Formula; Space group; Case; Functional; Remark; Optical permittivity ε_opt; observed
ordered chalcopyrite SnZnP2; -; -; DFT-HSE06; -; 9.60; electronic permittivity = 8.08 (chalcopyrite, 300 K)
scheelite-type WEuO4; -; -; HSE06+D3; D3 may have made this false; 3.92; electronic permittivity = 3.24 (scheelite type)
tetragonal BaO2; I4/mmm; -; r²SCAN+D3; -; 3.37; -
Ba3V4O13; C2/c; on the r2SCAN+rVV10 structure; DFT-r2SCAN; -; 3.38; -
PbF2; Fm-3m; -; BLYP; -; 3.20; electronic permittivity = 2.9 (fluorite, approximate value)
cubic In2CdS4; -; -; r²SCAN0; -; 5.75; electronic permittivity = 6.5
MgCa2Si2O7; P-421m; -; BLYP; -; 2.83; -
Sr2YNbO6; P21/c; on the r2SCAN+D4 structure; DFT-r2SCAN; -; 4.23; -